First-principles data

Task: estimate the r²SCAN result for nickel indium carbide (NiIn4C2) (P-3).
Answer: total magnetic moment per atom 0.00 Bohr magnetons per atom

Task: estimate the r²SCAN result for vanadium manganese carbide (VMnC) (P4/mmm).
Answer: G-modulus 96 GPa and elastic modulus (E) 246 GPa

Task: estimate the r²SCAN+rVV10 result for Sc(AsF6)F2 (P42/m).
Answer: V/N 19.6 A^3/atom

Q: What does r²SCAN+rVV10 give for Ga4Se3S (P3m1)?
A: The total magnetic moment per atom is 0.00 Bohr magnetons per atom.

Task: estimate the r²SCAN+rVV10 result for the (001) surface of SnSiS3 (C2/m).
Answer: E_vac − E_VBM 6.12 eV

Task: estimate the r²SCAN result for Sc3ZrCo3Pd4Sn4 (R3m) (remark: the magnetic order is undecided).
Answer: maximum atomic magnetic moment μ_max 1.57 Bohr magnetons, magnetization 0.06 T, modulus of the electron spin polarization P(EF) 13 % and energetic preference for ferromagnetism over the lowest-lying alternative ordering -10.2 meV per magnetic atom

Task: estimate the r²SCAN+rVV10 result for copper tantalum selenide (Cu2Ta2Se5) (P2).
Answer: total magnetic moment per atom 0.00 Bohr magnetons per atom

Task: estimate the LDA result for the Co-Ga compound CoGa2 (Fm-3m).
Answer: G-modulus 46 GPa and elastic modulus (E) 125 GPa

Q: What does PET-MAD, harmonic, on a structure that the potential relaxed and DFT didn't give for zinc aluminum oxide (ZnAl3O5) (P21/c)?
A: The lowest Γ-point optical phonon frequency from a machine-learned potential (negative if imaginary) is 59 cm^-1, the highest Γ-point phonon frequency without LO-TO splitting (machine-learning potential) is 879 cm^-1, the lowest cell-doubling zone-boundary phonon frequency (MLIP, imaginary modes shown as negative) is 28 cm^-1, the largest imaginary phonon frequency from a machine-learning potential (given as negative, 0 if none) is 0 cm^-1, the phonon ω_max (MLIP) is 879 cm^-1 and the mean phonon frequency ⟨ω⟩ (MLIP) is 449 cm^-1.

Task: estimate the r²SCAN+U+rVV10 result for VSiF7 (C2/c).
Answer: V/N 12.1 A^3/atom

Task: estimate the r²SCAN+U result for CuSO4 (C2/c).
Answer: ρ_calc 3.91 g cm⁻³ and decomposition energy (negative if stable) -61 meV/atom
Measurements on CuSO4 (chalcocyanite, Pnma) find a density of 3.902 g/cm³ (synthetic, from X-ray cell).

Task: estimate the r²SCAN result for the (111) surface of Sc2PtAl (Fm-3m).
Answer: E_surf 1.27 J m-2

Q: What does r²SCAN give for Ba3MgTe4 (Pnma)?
A: The E_f is -1.78 eV/atom.

Q: What does r²SCAN give for the (211) surface of MoMn (Pm-3m)?
A: The work function is 3.83 eV.

Q: What does r²SCAN give for ScFe2Si2 (I4/mmm)?
A: The total magnetic moment per atom is 0.97 Bohr magnetons per atom.

Task: estimate the r²SCAN result for PdSi6 (C2/m).
Answer: ρ_calc 3.47 g cm⁻³, decomposition energy (negative if stable) 56 meV/atom, cohesive energy (E_coh) 4.68 eV/atom and N(EF) 0.12 per eV per atom

Q: What does HSE06+D3 give for (C4H4N2)(As4O6)2 (C2/m)?
A: The theoretical energy gap is 4.28 eV.

Task: estimate the r²SCAN+U+rVV10 result for NiCoScF7 (Cc).
Answer: E_f -3.06 eV/atom

Task: estimate the r²SCAN result for Ba2Sm2MnFe2ScO11 (P21).
Answer: bulk modulus B0 139 GPa

Q: What does r²SCAN+DMFT at 600 K with a fixed double counting, paramagnetic give for YThCrCoSi4 (Pmmn) (double counting: fixed, bands: r2scan, kelvin: 600)?
A: The DMFT gap in the paramagnetic phase is 0.0 eV, the DMFT local moment m_loc on long timescales is 1.95 Bohr magnetons and the instantaneous on-site magnetic moment m_inst (DMFT) is 2.71 Bohr magnetons.

Task: estimate the r²SCAN result for scandium gallium oxide (ScGa3O3) (P21/m).
Answer: total magnetic moment per atom 0.00 Bohr magnetons per atom

Task: estimate the r²SCAN result for magnesium indium nitride (Mg3InN3) (P42/nmc).
Answer: total magnetic moment per atom 0.00 Bohr magnetons per atom

Task: estimate the HSE result for iridium phosphide (IrP2) (P21/c).
Answer: theoretical energy gap 1.20 eV
In experiments on IrP2 (P21/c), the optical gap is 1.1 eV (arsenopyrite, single crystal, 295 K, contains 0.24 wt% Sn and 0.006 wt% Cu, optical absorption).

Q: What does r²SCAN+rVV10 give for Bi2B9S9 (P-1)?
A: The ρ_calc is 3.87 g cm⁻³, the decomposition energy (negative if stable) is 39 meV/atom and the cohesive energy (E_coh) is 4.88 eV/atom.

Task: estimate the r²SCAN+rVV10 result for promethium tantalum bromide (PmTaBr8) (P4/mmm) (remark: 4f levels left out).
Answer: theoretical Eg^dir 0.99 eV

Task: estimate the r²SCAN result for cobalt germanide (Co4Ge) (I4/m).
Answer: theoretical energy gap 0.00 eV

Q: What does PBEsol+DMFT at 600 K with a fixed double counting, paramagnetic give for titanium manganese nitride (Ti4Mn2N) (Fd-3m) (double counting: fixed, bands: pbesol, kelvin: 600)?
A: The DMFT gap in the paramagnetic phase is 0.0 eV, the m*/m_DFT from DMFT is 1.40, the coefficient of the T-linear electronic heat capacity per formula unit in DMFT is 26.8 mJ/(mol K²), the largest dynamically screened local magnetic moment along a single axis in the paramagnetic phase (DMFT) is 0.70 Bohr magnetons and the maximum instantaneous local moment along a single axis (DMFT) is 2.22 Bohr magnetons.

Q: What does r²SCAN give for a (010)-oriented surface of Ti3BO (Pnma)?
A: The work function is 3.49 eV.

Q: What does r²SCAN give for Zn2HfGeO6 (P-1)?
A: The theoretical energy gap is 3.20 eV.

Q: What does derived from the RPA on formation and cohesion (on r²SCAN's orbitals) give for silver ruthenium sulfide (Ag3RuS8) (P1)?
A: The ΔEf per S atom (RPA) is 0.01 eV.

Task: estimate the r²SCAN result for lithium titanium silicide (Li6TiSi) (P-4m2).
Answer: V/N 19.4 A^3/atom

Task: estimate the r²SCAN+U result for LiFeSi2O6 (I-42d).
Answer: E_f -2.59 eV/atom